- the aqueous cleavage of the Si-O bond of SiF3-OB(OH)3⁻ (a cluster model of borosilicate glass) by HF with H3O⁺, 3 further explicit waters, etchant at 1 mol/L, its parts already together, associative path: r2SCAN-D4/SMD//B3LYP-D4 (remark: this method missed its lab check) second-intermediate free energy referenced to the free reactants (adduct, 25 °C) -36.1 kJ mol⁻¹
- Si-I, Fe<sub>i</sub>–Au<sub>Si</sub> complex, ground-state configuration in each charge state: r2SCAN meta-GGA (remark: the spin is unsure) relaxation volume in charge state +1 with the Fermi level at the valence band maximum 5.9 Å3, trace of the relaxation volume tensor for q = +1, E<sub>F</sub> at the CBM 3.1 Å3, min. slope of formation energy vs. (001) biaxial tensile strain across orientational variants of the defect, q = +1, E<sub>F</sub> = VBM -67 meV/%, largest (most positive) strain derivative of the formation energy among defect orientations, (001) biaxial tension, charge state +1, Fermi level at the valence band maximum -2 meV/%, strain derivative of the defect formation energy for uniaxial stress along [110] (tensile strain positive), charge state +1, E<sub>F</sub> at the VBM, minimum over defect orientations -66 meV/%, max. dE_f/dε over orientations (uniaxial stress ∥ [110], tensile ε > 0, q = +1, E<sub>F</sub> = E<sub>VBM</sub>) 39 meV/%
- hafnon (HfSiO<sub>4</sub>), vanadium dopant on a Hf site, charge -2, spin 3/2, about C2v symmetry, nucleus: V with 6 O at 2.12 to 2.22 Å, part of the defect and with the most spin: DD-PBE0 on HSE06 geometries spin density integrated over the atom's Voronoi cell 2.735 electrons
- intermediate of the gas-phase ligand exchange Ti(CH3)CpCl2 + Al(CH3)3 → Ti(CH3)2CpCl + Al(CH3)2Cl, spin multiplicity 1, containing both the breaking and the forming bonds: PBE0-D3(BJ)//ωB97X-D3(BJ) (remark: not checked against measurements) ΔH_298 with respect to the isolated reactants -22.5 kJ mol⁻¹